Computed values

When Cl on O's site next to Zn on Al's site in alpha-Al2O3 (space group R-3c) (charge +1, spin 1/2, about C1 symmetry, nucleus: Al with 6 O at 1.85 to 1.96 Å, 1.96 Å from the atom with the most spin) is calculated with r2SCAN on HSE06 geometries (remark: the isotropic part lacks core polarization), the a_iso(²⁷Al) is -14.5 MHz and the ²⁷Al anisotropic hyperfine constant b (A∥ = a + 2b) is 0.74 MHz.
When Sc on Al's site next to interstitial N in wurtzite AlN (space group P63mc) (charge 0, spin 1/2, about Cs symmetry, nucleus: Al with 4 N at 1.87 to 1.90 Å, 4.57 Å from the atom with the most spin, mean of 2 alike) is calculated with HSE (remark: rough, as it's sensitive to the k-mesh; the isotropic part lacks core polarization), the a_iso(²⁷Al) is 4.44 MHz and the ²⁷Al anisotropic hyperfine constant b (A∥ = a + 2b) is 0.35 MHz.
We ran HSE on the Al–Al complex (Al_{Si}–Al_{Si}) in ZrSiO4 (space group I4_1/amd, No. 141) (charge -1, spin 1/2, about Cs symmetry, nucleus: Al with 4 O at 1.70 to 1.81 Å, part of the defect, 1.81 Å from the atom with the most spin) (remark: this charge is never the stable one; the isotropic part lacks core polarization) and found that its a_iso(²⁷Al) is -21.6 MHz and its ²⁷Al anisotropic hyperfine constant b (A∥ = a + 2b) is 1.41 MHz.
When the Al–Mg complex (Al_{Ga}–Mg_{Ga}) in beta-Ga2O3 (space group C2/m, No. 12) (charge 0, spin 1/2, on the Ga site with 6 O at a mean 2.00 Å and the Ga site with 6 O at a mean 2.00 Å, about C1 symmetry, nucleus: Al with 6 O at 1.88 to 2.00 Å, part of the defect, 2.0 Å from the atom with the most spin) is calculated with HSE (remark: the isotropic part lacks core polarization), the a_iso(²⁷Al) is -15.9 MHz and the ²⁷Al anisotropic hyperfine constant b (A∥ = a + 2b) is 1.05 MHz.